Calculated properties

Co2CaSiGe in Fmm2 by HISS -> mean atomic volume 15.1 Å3/atom
GaCd2CuTe4 in I-4 by DFT-PBEsol -> mean atomic volume 30.2 Å3/atom
LaScPS in R3m by PET-OMAD-S (machine-learned potential) -> mean atomic volume 21.5 Å3/atom
KNa2Au3SbP in R3m by PET-OMat-S (machine-learned potential) -> mean atomic volume 25.8 Å3/atom
PdBaO3 in P63mc, -2.4% uniaxial deformation along [11-20] by BLYP -> mean atomic volume 16.2 Å3/atom
Zn8Al in I4/mmm by DFT-r2SCAN -> mean atomic volume 14.6 Å3/atom
PdNi2S4 in Cmmm, under 3 GPa by PET-MAD-S 1.6 (machine-learned potential) -> mean atomic volume 15.1 Å3/atom
3R-molybdenum diselenide, -0.8% uniaxial deformation along [0001] by GFN1-xTB (tight binding) (remark: doubtful: it relaxed to a cell whose proportions differ from the given one's by over 8%) -> mean atomic volume 20.0 Å3/atom